Calculated properties

formula  symmetry  theory  remark  E − E(I-43d) [meV per atom]
Si3P4  P6_3/m  revPBE+D3(BJ)  doubtful: it includes the strain energy of another functional's geometry  106.2
cubic spinel germanium(IV) nitride  -  DFT (LDA)  doubtful  -27.40
gamma-silicon nitride  -  revPBE  -  11.35